First-principles data

GeCl₃F₃Si (No. 12), at a pressure of 4 GPa by HSE06+BSE -> E_b^exc of the direct-exciton ground state 1.146 eV, spectral position of the lowest-energy bright exciton 5.205 eV, n(589 nm) with excitonic effects 1.782
C4H10N4O2 (P-1) by HSE06+BSE -> E_b^exc of the direct-exciton ground state 2.135 eV, spectral position of the lowest-energy bright exciton 5.189 eV, n(589 nm) with excitonic effects 1.694